Calculated properties

Crystal	Space group	System	Method	EA [eV]	experimental value
InGaS3	Cmc21	two-dimensional crystal, 2 layers	PBEsol+D3(BJ)	4.61	-
SrN6	Fddd	(010) slab, 8.6 Å film	DFT-LDA	2.45	-
α-cristobalite silica	P41212	(001) slab, 12.3 Å film	hybrid DFT (HSE06)	3.73	SiO2 (amorphous): electron affinity 0.9 eV (298 K)
CaMgP	I4/mmm	(100) slab, 8.2 Å film	r2SCAN+D4	3.05	-
NiO2F	C2221	(110) surface, 7.9 Å film	DFT (r2SCAN)	5.59	-
Mg3S2Se	Immm	(100) slab, 5.6 Å film	MS-PBEl	3.62	-
CaBi2O4	Fdd2	(010) slab, 6.0 Å film	hybrid DFT (HSE06)	2.43	-
ordered SnS0.2Se0.8	C2/m	(100) slab, 12.1 Å film	HLE16	4.74	-
Ga2Al2NP3	P3m1	(11-20) slab, 5.5 Å film	DFT (PBEsol)	4.33	-
ordered In0.5Al0.5As0.5Sb0.5	Pmn21	(110) slab, 15.0 Å film	SCAN+rVV10	4.01	-
Ga2AlPAs2	Imm2	(010) surface, 4.0 Å film	DFT (PBEsol)	3.78	-
SrCu2Se2	P-3m1	(10-11) slab, 9.5 Å film	WC	2.99	-
SnGe2	I41/amd	(001) slab, 4.5 Å film, hydrogen-capped	hybrid DFT (HSE06)	2.64	-
Ca4InSb	P4/mmm	(101) slab, 12.9 Å film	r2SCAN+SOC	2.27	-
Cs3BP2	C2/c	(110) slab, 13.2 Å film	DFT (r2SCAN)	0.83	-
Zn2SeTe	Cm	(010) surface, 6.2 Å film	DFT-LDA	3.76	-
In3P2As	Pmn21	(100) slab, 6.3 Å film	DFT (r2SCAN)	4.46	-
InGa3Al2As6	C2	(100) slab, 12.1 Å film	hybrid DFT (HSE06)	3.94	-
Sc2InN3	Pmmn	(010) slab, 9.1 Å film	r2SCAN+SOC	2.59	-
CuGaOS	P21/c	(001) slab, 5.9 Å film	DFT-LDA	3.95	-
Cs4ZnAs2	R-3m	(11-20) slab, 6.2 Å film	DFT (PBEsol)	1.16	-
BaAu2GeTe4	I222	(010) surface, 7.9 Å film	PBEsol+D3(BJ)	4.17	-
BaCoF6	R-3m	(11-20) slab, 10.9 Å film	DFT (r2SCAN)	8.09	-
MgLaCuP2	P3m1	(11-20) slab, 6.2 Å film	DFT (PBEsol)	3.40	-
RbAg2Cl3	Immm	(010) slab, 8.2 Å film	DFT (r2SCAN)	3.16	-
calcium nitride hydride	R-3m	(11-20) slab, 14.1 Å film	HISS	1.27	-
ZrP2O6F2	-	neutral P vacancy in a sheet, 33-atom cell	DFT (PBEsol)	6.10	-
HgZnSe2	-	(100) film, about 11 Å thick ({10-10} on the underlying hexagonal axes), with S for the outermost Se	PBEsol+D3(BJ)	4.36	-
GaAl2PSb2	Imm2	(100) slab, 10.5 Å film	vdW-DF2	4.12	-
zinc germanium nitride	R3m	(11-20) slab, 6.4 Å film	DFT (r2SCAN)	4.77	-
indium oxide	R-3	(11-20) slab, 11.1 Å film	DFT (r2SCAN)	5.53	In2O3 (Ia-3): electron affinity 4.3 eV
half-Heusler ScNiSb	-	(110) slab, 12.8 Å film	DFT (PBEsol)	3.79	-